According to r2SCAN meta-GGA, orthorhombic BaZnO2 (space group Pnma, orthorhombic) has a bulk modulus B of 79 GPa. At the r2SCAN meta-GGA level, orthorhombic Ni5B16 (space group Pmma, orthorhombic) shows a bulk modulus B of 253 GPa. At the r2SCAN meta-GGA level, orthorhombic Ti3Co5 (space group Cmmm, orthorhombic) shows a bulk modulus B of 172 GPa. At the r2SCAN+U level, AlVO3 (space group P-1) shows a bulk modulus B of 239 GPa. According to r2SCAN meta-GGA, rhombohedral Y4CuZn2Al (space group R-3m, rhombohedral) has a bulk modulus B of 67 GPa. According to r2SCAN+U, tetragonal AlCrSbO6 (space group P4_2nm, tetragonal) has a bulk modulus B of 235 GPa. At the r2SCAN meta-GGA level, TbAs (space group Fm-3m) shows a bulk modulus B of 83 GPa. According to r2SCAN meta-GGA, rhombohedral Sc8C3OS4 (space group R-3m, rhombohedral) has a bulk modulus B of 134 GPa. At the r2SCAN+rVV10 level, triclinic C30H24Cl6N4O8Zn2 (space group P-1, triclinic) shows a bulk modulus B of 14 GPa. According to r2SCAN+rVV10, triclinic Mn3GeS7 (space group P1, triclinic) has a bulk modulus B of 30 GPa. According to r2SCAN meta-GGA, CrAlGe (space group Fdd2) has a bulk modulus B of 86 GPa. According to r2SCAN+rVV10, CaAgSbTe3 (space group P21/m) has a bulk modulus B of 38 GPa.